First-principles data

When Pb5Se4Te in R-3m (at 6 GPa) is calculated with HSE, the average volume per atom is 27 Å3/atom.

We ran PET-OMat-S (machine-learned potential) on scandium gallium aluminum phosphide (ScGa4AlP6) in P3m1 and found that its average volume per atom is 22 Å3/atom.

When ordered SbSI0.75Cl0.25 in Cm is calculated with rVV10, the E_f is -0.6 eV per atom.

We ran r2SCAN+SOC on ordered Sc0.5Ga0.5N in Pmn21 (on the lattice of ScInN2) and found that its calculated smallest valence-to-conduction band gap at the same k-point is 2.362 eV.